First-principles data

At the r2SCAN level, MoCoP2 in P63/mmc shows an Eliashberg coupling constant λ of 0.48, a proportion of the total e-ph coupling strength λ carried by the three lowest-lying branches of 43 %, a critical temperature for superconductivity of 1.3 K, a Tc (anisotropic) of 1.5 K, a critical temperature Tc estimated with McMillan's equation of 1.5 K and an Allen-Dynes superconducting critical temperature of 1.5 K.
According to r2SCAN with spin–orbit coupling, rhombohedral ordered Sn0.5Ge0.5Te in R3m (remark: The undoped crystal's own electrons and holes change the coefficient by 10 μV/K or more up to 10¹⁹ per cm³ at 300 K, up to 10²⁰ at 600 K and up to 10²⁰ at 900 K, and the second set's often at heavier doping and lower temperature too. Those values, of which some even have their sign reversed, hang on the overlap, and on giving electrons and holes the same relaxation time. r2SCAN can close a real gap. HSE06 gives these bands a gap of 0.05 eV) has a S_undoped(300 K) of -57 μV K⁻¹, a S_undoped(600 K) of -85 μV K⁻¹ and a S_undoped(900 K) of -91 μV K⁻¹.
At the r2SCAN+rVV10 level, trigonal Sr3Se2S in P-3m1 (at 600 K) shows a κL ∥ a (within one 100 nm grain) of 3.2 W/m-K, a lattice thermal conductivity along the b axis within a single 100 nm grain of 3.2 W/m-K and a lattice thermal conductivity along the c axis within a single 100 nm grain of 2.9 W/m-K.
According to r2SCAN, cubic BN in F-43m (at 600 K) has a cutoff frequency for 50% of the phonon heat transport of 530 cm-1 and a cutoff frequency for 90% of the phonon heat transport of 787 cm-1.